At the r2SCAN level, Fe4CoAl5 (P4/mmm, No. 123) shows a current spin polarization P (majority minus minority) of 0.00 %, a smallest principal value of the plasma frequency tensor of 2.64 eV, a maximum directional plasma frequency ωp,max of 2.85 eV, a ρλ product of 27.8 10⁻¹⁶ Ω m², a ρλ along the best axis of 23.9 10⁻¹⁶ Ω m² and a ρ0λ along the worst transport axis of 40.9 10⁻¹⁶ Ω m².
At the r2SCAN level, Zr12Ta12C18F (C2/m, No. 12) (non-spin-polarized) shows a ΔEf of -0.9 eV atom⁻¹.
According to HSE06, MnIn24Si11S36 (P1, No. 1) has a computed Eg of 1.1 eV.
According to BEEF-vdW, on RPBE's structures, NaBa3O(011) (Amm2, No. 38) has a BEEF-vdW hydrogen adsorption energy E_ads of -0.73 eV.
At the r2SCAN+rVV10 level, the (110) surface of Ho3TlC (Pm-3m) shows a WF of 2.5 eV.
At the r2SCAN level, GdZrNi2As2 (P-3m1, No. 164) shows an incompressibility of 136 GPa.
According to PBEsol, Cu6ZnGe (P-6m2, No. 187) has a net magnetization of 0.0 Bohr magnetons per atom.
According to r2SCAN, ordered ZnTe0.5S0.5 (I-42d, No. 122) has a volume of 24 Å3/atom.
According to r2SCAN+U, LaMnSbO6(2-1-12) (P312, No. 149) has a surface formation energy of 1.2 J/m2.
At the r2SCAN level, LiAsO3 (R3c) shows a ΔEf of -1.6 eV atom⁻¹.
According to r2SCAN+rVV10, HoVO3 (Pnma) has a DOS effective mass of electrons mde of 3.50 m_0, a density of states effective mass of holes mdh of 7.95 m_0, a minimum energy separation to the next conduction band for states near the CBM of 0.00 eV, an effective electron mass mn* in the direction of lowest mass of 1.85 m_0, a m*e along the heaviest axis of 2.26 m_0 and a magnitude of the exchange splitting of the conduction band edge of 0.93 eV.
According to r2SCAN, Hf2Pt3Zn(112) (P4mm, No. 99) has a surface formation energy of 1.9 J/m2.